DFT results

MgO, Pd_Mg center, μ_tot(q = 0) = 2 μB, μ_tot(q = -1) = 1 μB
functional: DFT-HSE06
remark: such values missed their lab check
free-to-bound emission linewidth at 0 K (electron capture in charge state 0): 0.70 eV
emission FWHM at 0 K for hole capture in charge state -1: 0.69 eV

wurtzite ZnO (space group P63mc), F on O's site next to a vacancy of Zn, net spin 2 μB at charge +1 and 1 μB at charge 0
functional: DFT-r2SCAN
remark: one charge would lose its carrier to a band; depends on the cell's size; such values missed their lab check
free-to-bound emission linewidth at 0 K (electron capture in charge state +1): 0.29 eV

GaP, Ga_P center, μ_tot(q = 0) = 2 μB, μ_tot(q = -1) = 1 μB
functional: DFT-HSE06
remark: the spin is unsure; such values missed their lab check
emission FWHM at 0 K for hole capture in charge state -1: 0.17 eV

GaAs, (Vac_As–O_As) defect complex, total magnetic moment 0 μB for q = +2 and 1 μB for q = +1, metastable configuration at q = +2
functional: HISS
remark: one charge is never the lowest (negative U); such values missed their lab check
free-to-bound emission linewidth at 0 K (electron capture in charge state +2): 0.12 eV

rutile SnO$_{2}$, Re-on-Sn substitution, total spin moment of 1 μB in the +2 charge state and 2 μB in the +1 charge state
functional: HISS
remark: such values missed their lab check
free-to-bound emission linewidth at 0 K (electron capture in charge state +2): 0.54 eV
emission FWHM at 0 K for hole capture in charge state +1: 0.56 eV

wurtzite BeO, Vac_O center, μ_tot(q = -1) = 1 μB, μ_tot(q = -2) = 0 μB
functional: DFT-HSE06
remark: one charge is never the lowest (negative U); such values missed their lab check
emission FWHM at 0 K for hole capture in charge state -2: 0.72 eV

ordered Hf₀.₅Zr₀.₅O₂ (space group Pc), Au_Hf center, μ_tot(q = -2) = 1 μB, μ_tot(q = -3) = 0 μB
functional: DFT-r2SCAN
remark: it has rearranged away from the named sites; one vibration describes it poorly; the host also self-traps holes; such values missed their lab check
emission FWHM at 0 K for hole capture in charge state -3: 0.38 eV

hexagonal La₂O₃ (space group P-3m1), Sn_La center, μ_tot(q = 0) = 1 μB, μ_tot(q = -1) = 0 μB
functional: HISS
remark: one charge is never the lowest (negative U); the host also self-traps holes; such values missed their lab check
emission FWHM at 0 K for hole capture in charge state -1: 0.53 eV

sinoite (Si₂N₂O), Cu_Si center, μ_tot(q = +1) = 4 μB, μ_tot(q = 0) = 3 μB
functional: DFT-HSE06
remark: such values missed their lab check
free-to-bound emission linewidth at 0 K (electron capture in charge state +1): 0.55 eV

alpha-Al₂O₃ (space group R-3c), C_Al center, μ_tot(q = 0) = 1 μB, μ_tot(q = -1) = 0 μB
functional: HISS
remark: it has rearranged away from the named sites; such values missed their lab check
emission FWHM at 0 K for hole capture in charge state -1: 0.98 eV

monoclinic ZrO₂, As_O center, at the O site with 3 Zr neighbors (average distance 2.09 Å), spin moment 1 μB in the 0 charge state and 0 μB in the -1 charge state
functional: DD-r2SCAN
remark: it has rearranged away from the named sites; one charge is never the lowest (negative U); the host also self-traps holes; such values missed their lab check
emission FWHM at 0 K for hole capture in charge state -1: 0.49 eV

HfO₂ (space group Pca2₁), C_O center, at the O site with 4 Hf neighbors (average distance 2.18 Å), spin moment 1 μB in the -1 charge state and 0 μB in the -2 charge state
functional: HISS
remark: such values missed their lab check
free-to-bound emission linewidth at 0 K (electron capture in charge state -1): 0.51 eV
emission FWHM at 0 K for hole capture in charge state -2: 0.50 eV

diamond cubic Si (space group Fd-3m), Pt on Si's site next to Sb on Si's site, net spin 0 μB at charge +1 and 1 μB at charge 0
functional: HISS
remark: such values missed their lab check
free-to-bound emission linewidth at 0 K (electron capture in charge state +1): 0.12 eV
emission FWHM at 0 K for hole capture in charge state 0: 0.13 eV

β-Si₃N₄, (Si_N–Al_Si) defect complex, nitrogen site having 3 silicon neighbours, mean distance 1.73 Å, excess of spin-up over spin-down worth 0 μB at charge 0 and 1 μB at charge -1, charge -1 relaxed to a metastable form
functional: DD-r2SCAN
remark: one charge is never the lowest (negative U); the pair isn't bound at some charges; such values missed their lab check
free-to-bound emission linewidth at 0 K (electron capture in charge state 0): 0.50 eV
emission FWHM at 0 K for hole capture in charge state -1: 0.43 eV

beta-Ga2O3 (space group C2/m), Ca on Ga's site next to a vacancy of O, on the O site with 3 Ga neighbours at a mean 1.91 Å and the Ga site with 6 O neighbours at a mean 2.00 Å, net spin 1 μB at charge +2 and 0 μB at charge +1, in a metastable form at charge +2
functional: DD-r2SCAN
remark: such values missed their lab check
free-to-bound emission linewidth at 0 K (electron capture in charge state +2): 0.57 eV

InGaZnO4 (space group P2/m), Al on Ga's site next to a vacancy of Zn, with its cations ordered, net spin 1 μB at charge -1 and 0 μB at charge -2
functional: DD-r2SCAN
remark: one charge is never the lowest (negative U); such values missed their lab check
free-to-bound emission linewidth at 0 K (electron capture in charge state -1): 0.50 eV

4H-SiC, (Vac_C–Al_Si) defect complex, Si at the h site, C at the k site, total moment 0 μB for q = -1 and 1 μB for q = -2, metastable geometry for q = -1
functional: HISS
remark: the spin is unsure; a lower electronic state was found; such values missed their lab check
emission FWHM at 0 K for hole capture in charge state -2: 0.39 eV

cubic BAs (space group F-43m), vanadium (V, which isn't a vacancy) on B's site, net spin 2 μB at charge 0 and 3 μB at charge -1, in a metastable form at charge -1
functional: DFT-HSE06
remark: such values missed their lab check
emission FWHM at 0 K for hole capture in charge state -1: 0.14 eV

zinc-blende ZnS, vanadium atom occupying a Zn lattice site, μ_tot(q = +1) = 2 μB, μ_tot(q = 0) = 3 μB
functional: DFT-HSE06
remark: such values missed their lab check
free-to-bound emission linewidth at 0 K (electron capture in charge state +1): 0.27 eV
emission FWHM at 0 K for hole capture in charge state 0: 0.27 eV

C (space group Fd-3m), (Hᵢ–Mg_C) defect complex, μ_tot(q = 0) = 1 μB, μ_tot(q = -1) = 0 μB
functional: DFT-HSE06
remark: such values missed their lab check
free-to-bound emission linewidth at 0 K (electron capture in charge state 0): 0.30 eV
emission FWHM at 0 K for hole capture in charge state -1: 0.19 eV

CdTe, Re_Cd center, total magnetic moment 4 μB for q = +1 and 5 μB for q = 0, metastable configuration at q = +1
functional: DFT-r2SCAN
remark: such values missed their lab check
free-to-bound emission linewidth at 0 K (electron capture in charge state +1): 0.12 eV
emission FWHM at 0 K for hole capture in charge state 0: 0.09 eV

InP, Re_In center, μ_tot(q = +1) = 1 μB, μ_tot(q = 0) = 0 μB
functional: DD-r2SCAN
remark: such values missed their lab check
free-to-bound emission linewidth at 0 K (electron capture in charge state +1): 0.12 eV
emission FWHM at 0 K for hole capture in charge state 0: 0.11 eV